DFT results

| formula | space group | method | remark | formation energy referenced to the Fd-3m phases of SnS2 and SnSe2 [meV/atom] |
|---|---|---|---|---|
| SnSeS | Imma, No. 74 | PW91 | doubtful: it includes the strain energy of another functional's geometry | 2.875 |
| ordered SnSe0.5S1.5 | R-3m, No. 166 | PET-OMAD-S (machine-learned potential) | - | 3.485 |